Computed values

formula & symmetry & case & method & remark & result \\
\hline
wz-ZnO:Na,Y with 16.7% Na and 16.7% Y as percentages of all cation sites & - & fully relaxed, single Zn32Na8Y8O48 SQS & r2SCAN & not checked against measurements; the cell is held, and may deform if free & static dielectric tensor component ε_11 = ε_22 at constant strain (3 ∥ c) 20.40; clamped static relative permittivity along the c axis 15.89 \\
hexagonal La2O3 & No. 164 & pair made of a zirconium dopant on a lanthanum site and a silicon dopant on a lanthanum site, energetically preferred configuration in each charge state & DD-r2SCAN & not checked against measurements & minimum principal component of the elastic dipole tensor, charge state +2, Fermi level at the valence band maximum (positive for expansion) -23.6 eV; intermediate principal value of the elastic dipole tensor (positive = expansive) for charge state +2, Fermi level at the VBM -19.7 eV; maximum eigenvalue of the elastic dipole tensor P_ij for q = +2 and E_F = E_VBM (positive = expansive) 3.2 eV \\
monoclinic HfO2 & No. 14 & pair made of an yttrium dopant on a hafnium site and a titanium dopant on a hafnium site, energetically preferred configuration in each charge state & DD-r2SCAN & the pair may not be bound; the supercell may bias an open shell's anisotropy; not checked against measurements & minimum principal component of the elastic dipole tensor, charge state -3, Fermi level at the valence band maximum (positive for expansion) 11.6 eV; intermediate principal value of the elastic dipole tensor (positive = expansive) for charge state -3, Fermi level at the VBM 12.3 eV; maximum eigenvalue of the elastic dipole tensor P_ij for q = -3 and E_F = E_VBM (positive = expansive) 26.8 eV \\
amorphous Si3N4 with 4.3 F and 4.3 NH per nm² & - & C atom (in CO; bonded to O, and to N and Si of the surface) of reacted CO (inserted into a surface Si-N bond), coverage 0.86 per nm² & PBEsol ΔSCF on r2SCAN+rVV10 geometries & not checked against measurements; one small patch, and a learned potential made the glass; the surface is metastable, as it has a lower form; other products may be lower; less sure, as electrons probably drifted into a level that the hole pulls down & C 1s XPS chemical shift referenced to the C atom bonded to O in the free CO molecule -4.59 eV \\